At the DFT (r2SCAN) level, β-Pt$_2$Si shows a density ρ of 15.90 g/cm^3, an energy relative to competing phases of 122 meV per atom, a cohesive energy per atom of 5.99 eV atom⁻¹ and a density of states at the Fermi level of 0.18 per eV per atom. In experiments on it, the density is 16.271 g/cm³ (β, Fe2P type, X-ray density).
At the DFT (r2SCAN) level, TiAlB4 [P6/mmm] shows a density ρ of 3.85 g/cm^3, an energy relative to competing phases of 70 meV per atom, a cohesive energy per atom of 6.01 eV atom⁻¹ and a density of states at the Fermi level of 0.28 per eV per atom.
According to DFT (r2SCAN), tetragonal Li$_2$LuYFe$_2$H$_{12}$ [P-4m2, no. 115] has a density ρ of 4.71 g/cm^3, an energy relative to competing phases of 1 meV per atom and a cohesive energy per atom of 3.25 eV atom⁻¹.
According to r2SCAN+rVV10, rhombohedral TlGaO$_2$ [R32, no. 155] has a density ρ of 8.29 g/cm^3 and a cohesive energy per atom of 4.38 eV atom⁻¹.
According to r2SCAN+U, CuPtCrO4 [P4122] has a density ρ of 8.07 g/cm^3 and an energy relative to competing phases of 66 meV per atom.
At the DFT (r2SCAN) level, orthorhombic Ni$_2$Ga$_3$Ge [Pnma, no. 62] shows a density ρ of 7.45 g/cm^3, an energy relative to competing phases of 54 meV per atom, a cohesive energy per atom of 3.91 eV atom⁻¹ and a density of states at the Fermi level of 0.34 per eV per atom.
According to DFT-PBEsol, TiCrTc2 [Fm-3m] has a density ρ of 9.10 g/cm^3, an energy relative to competing phases of 25 meV per atom and a density of states at the Fermi level of 0.49 per eV per atom.
At the DFT (r2SCAN) level, trigonal Pt$_7$Al$_3$O$_6$ [P-3m1, no. 164] shows a density ρ of 13.72 g/cm^3, an energy relative to competing phases of 39 meV per atom and a density of states at the Fermi level of 0.62 per eV per atom.
According to DFT (r2SCAN), MgScTe2 [Pmma] has a density ρ of 5.14 g/cm^3, an energy relative to competing phases of 75 meV per atom, a cohesive energy per atom of 3.71 eV atom⁻¹ and a density of states at the Fermi level of 0.42 per eV per atom.
At the r2SCAN+rVV10 level, tetragonal Ba$_2$N [I4/mcm, no. 140] shows a density ρ of 4.69 g/cm^3, an energy relative to competing phases of 87 meV per atom, a cohesive energy per atom of 3.63 eV atom⁻¹ and a density of states at the Fermi level of 0.25 per eV per atom.
At the DFT (r2SCAN) level, tetragonal MgGa$_2$SiAs$_4$ [I-42m, no. 121] shows a density ρ of 4.42 g/cm^3, an energy relative to competing phases of 14 meV per atom and a cohesive energy per atom of 3.37 eV atom⁻¹.
According to r2SCAN+U, MgMnO3 [Pnma] has a density ρ of 4.64 g/cm^3 and an energy relative to competing phases of 71 meV per atom.